First-principles data

hexagonal TmFe4B [P6/mmm], (10-10) surface plane, Tm2Fe2-terminated, with FeB beneath by DFT-r2SCAN => work function 3.8 eV
monoclinic lanthanum monosilicate [P2_1/c], Al on the Si site by r2SCAN with HSE06 band edges (remark: further charges may be stable) => (-/0) defect level above the top of the valence band 0.97 eV, (-/0) defect level below the bottom of the conduction band 5.26 eV